{"compound": "Li2AuIn", "space_group": "F-43m", "method": "phonons alone in r2SCAN, at 300 K", "mean free path of electrons at 300 K [nm]": 11.1}
{"compound": "Ge1 Mg1 Ru1", "space_group": "No. 129", "method": "phonons alone in PBEsol, at 300 K", "mean free path of electrons at 300 K [nm]": 12.4}
{"compound": "Au4 Ca1 Mg2", "space_group": "No. 139", "method": "phonons alone in PBEsol, at 300 K", "mean free path of electrons at 300 K [nm]": 16.9}
{"compound": "SrAcPt2Sb2", "space_group": "P-3m1", "method": "phonons alone in PBEsol, at 300 K", "mean free path of electrons at 300 K [nm]": 12.2}
{"compound": "fluorite-type PtSn2", "space_group": "Fm-3m", "method": "phonons alone in r2SCAN, at 300 K", "mean free path of electrons at 300 K [nm]": 14.0}
{"compound": "Bi1 C1 Hf2", "space_group": "No. 194", "method": "phonons alone in PBEsol, at 300 K", "mean free path of electrons at 300 K [nm]": 8.1}
{"compound": "Ag1 Hf2 Nb4", "space_group": "No. 139", "method": "phonons alone in PBEsol, at 300 K", "mean free path of electrons at 300 K [nm]": 2.6}
{"compound": "Ge2 Ni2 Y1", "space_group": "No. 139", "method": "phonons alone in PBEsol, at 300 K", "mean free path of electrons at 300 K [nm]": 5.9}
{"compound": "Cu1 Ge2 Li2", "space_group": "No. 141", "method": "phonons alone in PBEsol, at 300 K", "mean free path of electrons at 300 K [nm]": 12.9}
{"compound": "Rh4 Tc1", "space_group": "No. 166", "method": "phonons alone in PBEsol, at 300 K", "mean free path of electrons at 300 K [nm]": 5.9}
{"compound": "B2 LuCd", "method": "phonons alone in PBEsol, at 300 K", "mean free path of electrons at 300 K [nm]": 6.3}
{"compound": "Pa1 Pt4 Th1", "space_group": "No. 107", "method": "phonons alone in PBEsol, at 300 K", "mean free path of electrons at 300 K [nm]": 31.7}
{"compound": "As2 Na1 Pt2 Y1", "space_group": "No. 194", "method": "phonons alone in PBEsol, at 300 K", "mean free path of electrons at 300 K [nm]": 2.9}
{"compound": "Al3 Li2 Ni1", "space_group": "No. 164", "method": "phonons alone in PBEsol, at 300 K", "mean free path of electrons at 300 K [nm]": 18.2}
{"compound": "Be1 Pt2 Zn1", "space_group": "No. 123", "method": "phonons alone in PBEsol, at 300 K", "mean free path of electrons at 300 K [nm]": 29.8}
{"compound": "Cu2 Na1 P2", "space_group": "No. 139", "method": "phonons alone in PBEsol, at 300 K", "mean free path of electrons at 300 K [nm]": 17.7}